Calculated properties

With RPBE ΔSCF on r2SCAN+rVV10 geometries, we obtain for a C atom (in C2H6N; bonded to 3 H and N; C-N 1.47 Å) of reacted Ta(NMe2)5 (split into C8H24N4Ta (on Mo and O) and C2H6N (on Mo)) on 0.5 ML O(3-fold hollow)/Mo(110)-(2×1) (0.89 nm⁻² coverage) (remark: not checked against measurements; other products may be lower) a C 1s XPS chemical shift vs. C bonded to 3 H and N in gas-phase Ta[N(CH3)2]5 (adsorbate-free surface work function added) of -0.47 eV.
With PBEsol ΔSCF on r2SCAN+rVV10 geometries, we obtain for a C atom (in C2H6N; bonded to 3 H and N; one of 2 alike) of reacted Hf(NMe2)4 (split into C6H18HfN3 (on O and Ti) and C2H6N (on Ti)) on bare rutile TiO2(110) (coverage 0.87 per nm²) (remark: not checked against measurements; other products may be lower) a core-level shift of C 1s, referenced to C bonded to 3 H and N in isolated Hf(NMe2)4, mean of 8 such atoms of 0.23 eV.
Calculations on a C atom (in C2H6NSi; bonded to 3 H and N) of the adsorbed product of the step O-SiH(NMe2)2* → O-SiH(NMeCH2)* + HNMe2 (earlier: SiH(NMe2)3 binds at O-H and loses NMe2 as HNMe2) on (101) surface of α-cristobalite SiO2 with a single-silanol density of 4.9 nm⁻² (0.61 nm⁻² coverage) with HSE06 ΔSCF on r2SCAN+rVV10 geometries (remark: not checked against measurements; the product may have lower forms) yield a C 1s core-level shift relative to C bonded to 3 H and N in gas-phase SiH(NMe2)3 of 0.27 eV.
Calculations on a C atom (bonded to O and Co, and to Ti of the surface; one of 2 alike) of intact adsorbed CoCp(CO)2 on bare TiN(100) (coverage 0.86 per nm²) with RPBE ΔSCF on r2SCAN+rVV10 geometries (remark: not checked against measurements; partly dissociated, with a bond stretched by over 18%) yield a vacuum-referenced C 1s binding-energy shift ΔEb (adsorbate-free work function φ added) from C attached to O and Co in gaseous (η⁵-C₅H₅)Co(CO)₂ of -4.08 eV.
With RPBE ΔSCF on r2SCAN+rVV10 geometries, we obtain for a C atom (in C4H10AlO; bonded to 3 H and C; one of 2 alike) of the adsorbed product of the step AlMe2(OiPr) → AlMe(OiPr)* + Me* on pristine W(110) (0.88 nm⁻² coverage) (remark: not checked against measurements; the product may have lower forms) a core-level C 1s binding-energy shift (relative to C bonded to 3 H and C in gaseous AlMe2(OiPr), after adding the adsorbate-free surface's work function) of -0.57 eV.
Calculations on a C atom (bonded to O and Co, and to N of the surface) of intact adsorbed CoCp(CO)2 on bare GaN(10-10) (coverage 1.01 per nm²) with PBEsol ΔSCF on r2SCAN+rVV10 geometries (remark: not checked against measurements; less sure, as electrons probably drifted into a level that the hole pulls down) yield a core-level C 1s binding-energy shift (relative to C bonded to O and Co in gaseous CoCp(CO)2) of -0.89 eV.
With PBEsol ΔSCF on r2SCAN+rVV10 geometries, we obtain for a C atom (in C8H25HfN4; bonded to 3 H and N; C-N 1.45 Å; one of 6 alike) of reacted Hf(NMe2)4 (turned into C8H25HfN4 (with H from the slab, on Hf and O)) on hydroxylated monoclinic HfO2(001) surface (7.6 bridging OH/nm²) (0.95 nm⁻² coverage) (remark: not checked against measurements; other products may be lower) a core-level shift of C 1s, referenced to C bonded to 3 H and N in isolated Hf(NMe2)4, mean of 8 such atoms of 0.08 eV.
With PBEsol ΔSCF on HSE06 geometries, we obtain for a C atom (bonded to 1 C at 1.50 Å and 3 Si at 1.92 to 1.98 Å; bonded to the added C; 1.4 Å into the 4H-SiC from the interface) at C on Si's site (charge +1; spin moment 1 μB; 2.3 Å into the 4H-SiC from the interface) in a stack of SiO2/4H-SiC(1-100) stack (remark: atoms' shifts narrowly missed their lab check; one small model of the interface; the mean of any spin-split line) a C 1s binding energy shift with respect to the average in the interior of defect-free 4H-SiC of 1.37 eV.
With PBEsol ΔSCF on r2SCAN+rVV10 geometries, we obtain for a C atom (bonded to 3 H and Si; one of 3 alike) of intact adsorbed SiMe3(OMe) on bare Ge(100), with buckled dimers (p(2×2)) (coverage 0.78 per nm²) (remark: not checked against measurements) a ΔBE(C 1s) referenced to C with 3 H neighbors and one Si neighbor in gaseous SiMe3(OMe) of -0.56 eV.
With r2SCAN ΔSCF on r2SCAN+rVV10 geometries, we obtain for a C atom (bonded to 3 H and C; one of 2 alike) of intact adsorbed HNEt2 on pristine Ru(0001) (0.99 nm⁻² coverage) (remark: not checked against measurements) a core-level C 1s binding-energy shift (relative to C bonded to 3 H and C in gaseous HNEt2, after adding the adsorbate-free surface's work function) of -0.78 eV, an initial-state part of the C 1s shift (relative to C bonded to 3 H and C in gaseous HNEt2, after adding the adsorbate-free surface's work function) of 1.66 eV and a final-state (screening) part of the C 1s shift (relative to C bonded to 3 H and C in gaseous HNEt2, after adding the adsorbate-free surface's work function) of -2.44 eV.
Calculations on a C atom (in C5H16NSi, which has no bond to the surface; bonded to 3 H and Si; one of 3 alike) of reacted SiMe3(NMe2) (turned into C5H16NSi (with H from the slab, with no bond to the surface)) on zinc-blende ZnS(110) at 1 ML H2S (one per top Zn), a third of it split into SH and H (0.82 nm⁻² coverage) with HSE06 ΔSCF on r2SCAN+rVV10 geometries (remark: not checked against measurements; the surface is metastable, as it has a lower form; other products may be lower) yield a C 1s binding energy shift vs. C bound to 3 H and Si in gas-phase DMATMS of 0.85 eV.
With RPBE ΔSCF on r2SCAN+rVV10 geometries, we obtain for a C atom (bonded to 3 C and Ir) of intact adsorbed (1,5-cyclooctadiene)(ethylcyclopentadienyl)iridium on Ir(111) surface with a 1/4 ML (2×2) oxygen overlayer in fcc hollow sites (0.98 nm⁻² coverage) (remark: not checked against measurements) a core-level C 1s binding-energy shift (relative to C bonded to 3 C and Ir in gaseous Ir(EtCp)(cod), after adding the adsorbate-free surface's work function) of 0.43 eV.
With all-electron r2SCAN ΔSCF on r2SCAN+rVV10 geometries, we obtain for a C atom (bonded to 3 H and C; one of 2 alike) of gaseous propane (C3H8) (gas phase, single molecule) a C 1s BE shift from C with 4 bonded H neighbors in CH4 vapor of -0.31 eV.
Calculations on a C atom (bonded to 3 C; 3.0 Å above the adsorbate-free surface's top heavy atom) of intact adsorbed Mg(EtCp)2 on hydroxylated α-Al2O3(0001) (15.3 bridging OH/nm²) (0.73 nm⁻² coverage) with PBEsol ΔSCF on r2SCAN+rVV10 geometries (remark: not checked against measurements; partly dissociated, with a bond stretched by over 18%) yield a core-level C 1s binding-energy shift (relative to C bonded to 3 C and Mg in gaseous Mg(EtCp)2) of -2.79 eV.
With PBEsol ΔSCF on r2SCAN+rVV10 geometries, we obtain for a C atom (bonded to 3 H and N; one of 3 alike) of intact adsorbed NMe3 on pristine Co(0001) (1.19 nm⁻² coverage) (remark: not checked against measurements) a core-level C 1s binding-energy shift (relative to C bonded to 3 H and N in gaseous NMe3, after adding the adsorbate-free surface's work function) of -0.68 eV.
Calculations on a C atom (bonded to H and 2 C, and to Cu of the surface; one of 2 alike) of intact adsorbed ScCp3 on bare Cu(111) (coverage 1.14 per nm²) with r2SCAN ΔSCF on r2SCAN+rVV10 geometries (remark: not checked against measurements; partly dissociated, with a bond stretched by over 18%) yield a core-level C 1s binding-energy shift (relative to C bonded to H, 2 C and Sc in gaseous ScCp3, after adding the adsorbate-free surface's work function) of -0.53 eV, an initial-state part of the C 1s shift (relative to C bonded to H, 2 C and Sc in gaseous ScCp3, after adding the adsorbate-free surface's work function) of 1.72 eV and a final-state (screening) part of the C 1s shift (relative to C bonded to H, 2 C and Sc in gaseous ScCp3, after adding the adsorbate-free surface's work function) of -2.25 eV.
With PBEsol ΔSCF on r2SCAN geometries, we obtain for a Mo substitutional (Mo_C) in diamond (C) (charge +2, atom: C with 4 C at 1.53 to 1.62 Å and 1 Mo at 2.17 Å, 2.2 Å from the defect) (remark: such values missed their lab check; one k-point can split like atoms by about 0.3 eV) a binding-energy shift of the C 1s photoemission peak from its position in the defect-free material of 2.41 eV.
With r2SCAN ΔSCF on r2SCAN+rVV10 geometries, we obtain for a C atom (bonded to 2 H and 2 C; one of 2 alike) of intact adsorbed BuSH on hydroxylated monoclinic ZrO2(-111), with 4.5 bridging OH per nm² (coverage 0.75 per nm²) (remark: not checked against measurements; at best metastable, as a reacted form is lower; a bond of the surface opens) a core-level C 1s binding-energy shift (relative to C bonded to 2 H and 2 C in gaseous BuSH, the lower in binding energy of 2 such) of -1.03 eV, an initial-state part of the C 1s shift (relative to C bonded to 2 H and 2 C in gaseous BuSH, the lower in binding energy of 2 such) of 0.21 eV and a final-state (screening) part of the C 1s shift (relative to C bonded to 2 H and 2 C in gaseous BuSH, the lower in binding energy of 2 such) of -1.24 eV.
Calculations on a C atom (in C4H12NSi; bonded to 3 H and N; one of 2 alike) of reacted SiMe2(NMe2)2 (split into C4H12NSi (on Ge and Si) and C2H6N (on Si)) on clean p(2×2)-reconstructed Si0.5Ge0.5(100) surface with asymmetric dimers (0.82 nm⁻² coverage) with HSE06 ΔSCF on r2SCAN+rVV10 geometries (remark: not checked against measurements; one random arrangement of the alloy; other products may be lower) yield a ΔBE(C 1s) relative to C bonded to 3 H and 1 N in Me2Si(NMe2)2(g) of -0.10 eV.
Calculations on a C atom (in C2H3O2; bonded to 2 O and C) of reacted acetic acid (split into C2H3O2 (on Zn) and H (on O)) on hydroxylated wurtzite ZnO(10-10) with 3.0 on-top OH, 3.0 μ-OH and 3.0 H2O per square nanometre (0.75 nm⁻² coverage) with PBEsol ΔSCF on r2SCAN+rVV10 geometries (remark: not checked against measurements; other products may be lower; less sure, as electrons probably drifted into a level that the hole pulls down) yield a BE(C 1s) − BE(C 1s, C bonded to 2 O and C in AcOH gas) of -2.14 eV.